Within rev-vdW-DF2, a free-standing 2D crystal of Pd2Te2SeS [P3m1] (thickness of 3 layers) (remark: doubtful) is found to have a work function of 6.1 eV.